ωB97M-V//ωB97X-D3(BJ) predicts that the gas-phase reaction of Co(CO)2(NO) with HCl giving the oxidative-addition product CoHCl(CO)2(NO) (remark: this method missed its lab check on activation energies; spin-contaminated) has a H(TS) − H(separated reactants) at 298 K on the singlet (S = 0) surface of 20.6 kJ mol⁻¹.

r2SCAN predicts that an O atom (neighbours Zn at 1.92 Å (which has 4 O), Ga at 1.97 Å (5 O), In at 2.06 Å (5 O); 2.42 Å from the defect) at an O vacancy holding one H (charge -1; as H on metal; the missing O was bonded to 2 In and 2 Zn; nearest metals Zn at 1.9 Å, In at 1.9 Å, Zn at 2.3 Å, In at 2.6 Å and Zn at 3.7 Å) in amorphous In-Ga-Zn oxide (In:Ga:Zn = 2:1:3) (remark: not checked against measurements; a learned potential made the glass; it may ionize in a larger cell; metals trap two of the electrons, and in HSE06 such forms are almost never as stable as charge +1; without the cell's charged background, about 0.2 eV higher per unit of positive charge; with the core hole its sign may differ) has an O 1s BE shift (initial state only) vs. mean O BE of the defect-free film of -0.76 eV and an initial-state O 1s core-level binding energy shift relative to the same atom in the defect-free structure of -0.69 eV.